First-principles data

NiZn5As4 in #111, (111) face by PET-MAD, on structures that it relaxed and DFT didn't (remark: on the NiZn3 side of (111), next to Ni) → MLIP activation barrier E_a for H2 dissociation from the gas phase at MLIP-optimized geometries 0.78 eV, MLIP transition-state energy for H2 dissociation on MLIP-relaxed structures 0.78 eV
Lu2O2(CO3) in #15 by r2SCAN meta-GGA → K_0 154 GPa